{"compound": "Ta2AlC", "space_group": "P63/mmc", "system": "Cd on Ta's site", "method": "RPBE on r²SCAN geometries", "remark": "not checked against measurements", "solution energy (against bulk Cd and bulk Ta) [eV]": 3.32}
{"compound": "bare β-Ga2O3(010)", "system": "Si atom (in SiH2; bonded to 2 H, and to 2 O of the surface) of reacted SiH2Cl2 (split into SiH2 (on O) and 2 × Cl (on Ga)), coverage 0.73 per nm²", "method": "r²SCAN on r²SCAN+rVV10 geometries", "remark": "the surface is metastable, as it has a lower form; other products may be lower", "Bader charge of Si (ground state) [e]": 2.89, "Bader charge of Si (with the core hole, counting its charge) [e]": 2.47, "adsorbate's gain of Bader electrons with the core hole (which overstates the charge transfer)": 0.46}
{"compound": "CoAl", "space_group": "Pm-3m", "system": "He trapped at a vacancy of Al, He next to 8 Co and 6 Al, including the vacancy's formation, He taken from He gas, removed Al referred to the pure element", "method": "RPBE on rescaled r²SCAN geometries", "remark": "not checked against measurements; run without spin, though r2SCAN would give the crystal moments", "solution energy (without zero-point energy) [eV]": 4.88, "solution energy (with zero-point energy from r2SCAN) [eV]": 4.97}
{"compound": "amorphous Ga-Zn-O with Ga:Zn = 1:5", "system": "metal with the most spin at an O vacancy holding one H (charge 0; with one electron trapped on metals)", "method": "HSE06 on r²SCAN geometries", "remark": "not checked against measurements; a learned potential made the glass; this method's Ga and In couplings were 30 to 70% too small in two measured radicals; the isotropic part lacks core polarization; such forms are almost never the stable ones; some sites may ionize in a larger cell; some sites aren't minima in HSE06", "isotropic ⁶⁹Ga hyperfine coupling (mean over 13 sites where that is Ga) [MHz]": 1972, "isotropic ⁶⁹Ga hyperfine coupling (lowest of 13 sites where that is Ga) [MHz]": 878, "isotropic ⁶⁹Ga hyperfine coupling (highest of 13 sites where that is Ga) [MHz]": 3572, "scatter (1σ) of the isotropic ⁶⁹Ga hyperfine coupling (over 13 sites where that is Ga) [MHz]": 799}